Compound	Space group	Case	Functional	Remark	Result	measured
monoclinic CsAsF4	P2_1	-	Boltzmann equation in r²SCAN	-	mean relative phonon linewidth at 300 K (r2SCAN) 22.7 %	-
tetragonal Ca2C	P4/mmm	-	a learned potential, harmonic, on a structure that the potential relaxed and DFT didn't	-	lowest zone-center optical phonon frequency (MLIP, imaginary shown as negative) 72 cm-1; maximum phonon frequency at Γ from a machine-learned interatomic potential (no NAC) 1653 cm-1; MLIP-predicted frequency of the softest cell-doubling mode (negative for an unstable mode) 39 cm-1; largest imaginary phonon frequency from a machine-learning potential (given as negative, 0 if none) 0 cm-1; highest phonon wavenumber calculated with a machine-learning force field 1654 cm-1; average phonon frequency from a machine-learning interatomic potential 268 cm-1	-
ZrSnSe4	P2/m	-	r²SCAN	-	crystal density 5.27 g/cm³; energy above the lowest-energy combination of other phases 61 meV/atom; cohesive energy Ec 4.12 eV per atom	-
SrVTeO6	P312	-	r²SCAN	-	magnetization M 0.0 μ_B/atom	-
Ag2CuP4O12	C2/c	-	r²SCAN+U	the magnetic order is undecided	maximum atomic magnetic moment μ_max 0.77 Bohr magnetons; μ0M 0.05 T; energy gain of the FM state over the most stable alternative spin configuration 0.0 meV per magnetic atom	-
monoclinic CaCu4P2	P2_1/c	spin-orbit: if heavy	linear response in r²SCAN	-	electron-phonon interaction constant λ 0.35	-
rhombohedral Ca3SiO5	-	-	r²SCAN	-	formation energy from the elements -3.3 eV per atom	formation enthalpy = -2929 kJ/mol (hatrurite, 298 K)
rhombohedral Nb2CuAl3	R-3m	-	r²SCAN	-	crystal density 6.06 g/cm³; energy above the lowest-energy combination of other phases -77 meV/atom; cohesive energy Ec 5.08 eV per atom; total DOS at the Fermi energy 0.10 per eV per atom	-
tetragonal VWNi6	P4/mmm	-	r²SCAN	the magnetic order is undecided	magnetization M 0.0 μ_B/atom	-
orthorhombic Cs2Se3	Cmc2_1	-	r²SCAN+rVV10	-	calculated band gap Eg 1.0 eV	-
tetragonal Sc2O	I4_1/amd	-	r²SCAN+rVV10	-	crystal density 3.81 g/cm³; energy above the lowest-energy combination of other phases -14 meV/atom; cohesive energy Ec 5.95 eV per atom; total DOS at the Fermi energy 0.51 per eV per atom	-
orthorhombic SrNiAl4	Cmcm	-	r²SCAN	-	formation energy from the elements -0.4 eV per atom	-
MgCdS2	P-4m2	-	DD-r²SCANH with spin-orbit coupling	-	calculated band gap Eg 4.0 eV	-
BiGaTeO6	P312	-	r²SCAN	-	largest principal value of the r2SCAN BTE lattice thermal conductivity tensor at 300 K 6.02 W/mK	-
hexagonal SrNi2Ir3	P6/mmm	wavelength: 633, thickness: 10	GGA-PBEsol	-	⟨σ_abs⟩/V over the 400–700 nm band for a small sphere in H₂O 10.0 μm² per μm³; ⟨σ_abs⟩/V over the 700–1350 nm band for a small sphere in H₂O 3.2 μm² per μm³; mean imaginary relative permittivity ε″ due to interband transitions in the 800–2500 nm range 59.2	-
SnAsS	P-1	-	r²SCAN+rVV10	-	magnetization M 0.0 μ_B/atom	-